Calculations on the gas-phase ion-pair formation e⁻ + MoO(acac) → Mo(acac)⁺ + O⁻ + e⁻ (acac: acetylacetonato) with PBE0-D3(BJ)//ωB97X-D3(BJ) (remark: not checked against measurements; a ground state's spin is unsure) yield a thermodynamic threshold energy at 0 K of 10.95 eV.

With CCSD(T)//ωB97X-D3(BJ), we obtain for the gas-phase ion-pair formation e⁻ + Hf(vinyl)Cl3 → Hf(vinyl)Cl2⁺ + Cl⁻ + e⁻ (remark: not checked against measurements) a thermodynamic threshold energy at 0 K of 8.67 eV.

With B2GP-PLYP-D3(BJ)//ωB97X-D3(BJ), we obtain for the gas-phase dissociative electron attachment e⁻ + CoCp(CO)(N2) → CoCp(CO)⁻ + N2 (remark: not checked against measurements; the double hybrid and the other functionals disagree; a ground state's spin is unsure) a thermodynamic threshold energy at 0 K of 0.74 eV.

With r2SCAN-D4//ωB97X-D3(BJ), we obtain for the gas-phase ion-pair formation e⁻ + TiMeCl3 → TiMeCl2⁺ + Cl⁻ + e⁻ (remark: not checked against measurements) a thermodynamic threshold energy at 0 K of 8.90 eV.